Simulation summary

1. cyclo[CH2CH2CH2CH2CH2CH2CH2CH] adsorbed on Rh(100): rev-vdW-DF2 nearest-neighbour C_ads–Rh_surf distance 2.09 Å, nearest-neighbour H_ads–Rh_surf distance 1.91 Å, internal C-H bond length of the adsorbate 1.15 Å, max. C-C bond length (adsorbate) 1.55 Å